Calculated properties

r2SCAN+rVV10 run on rubidium sodium sulfide RbNaS₂ in P6̄2m, hexagonal finished: magnetic moment = 0.00 Bohr magnetons per atom
DFT (r2SCAN) run on aluminum carbide Al₇C in R3̄m, rhombohedral finished: magnetic moment = 0.00 Bohr magnetons per atom
DFT (r2SCAN) run on titanium iron carbide Ti₅Fe₃C in P4/mmm, tetragonal finished: magnetic moment = 0.00 Bohr magnetons per atom
DFT (r2SCAN) run on aluminum silicide AlSi in P2/c, monoclinic finished: magnetic moment = 0.00 Bohr magnetons per atom
r2SCAN+U run on palladium titanium oxide PdTiO₂ in Pm, monoclinic (remark: the magnetic order is undecided) finished: magnetic moment = 0.10 Bohr magnetons per atom
r2SCAN+rVV10 run on OS₃Sn₂ in P2/m, monoclinic finished: magnetic moment = 0.00 Bohr magnetons per atom
r2SCAN+rVV10 run on lithium calcium copper telluride Li₃CaCuTe₃ in I4̄m2, tetragonal finished: magnetic moment = 0.00 Bohr magnetons per atom
DFT (r2SCAN) run on HfNb2O5 in P-1 (remark: the magnetic order is undecided) finished: magnetic moment = 0.06 Bohr magnetons per atom